Ba8RhAu4 (R-3m) was studied in DFT-r2SCAN, where its resistivity times mean free path along worst axis equals 44.7 ×10⁻¹⁶ Ω m² and its spin polarisation of current equals 34 %.
LaZrNi2P2 (P-3m1) was studied in DFT-r2SCAN, where its field gradient Vzz (La) equals -4.59 ×10²¹ V/m², its field gradient's asymmetry (La) equals 0.00, its quadrupole coupling size (La) equals 22.8 MHz, its highest NQR line (La) equals 4.90 MHz, its field gradient Vzz (Zr) equals -0.52 ×10²¹ V/m² and its field gradient's asymmetry (Zr) equals 0.00.
Within r2SCAN shifted to the HSE06 gap, Mg2GaNbN4 (Pmn2_1) is found to have a refractive index at 589 nm (along a) of 2.39, a refractive index at 589 nm (along b) of 2.31 and a refractive index at 589 nm (along c) of 2.40.
Within DFT-HSE06, SrV(PO4)2 (C2/m) is found to have a calculated least direct gap of 3.19 eV.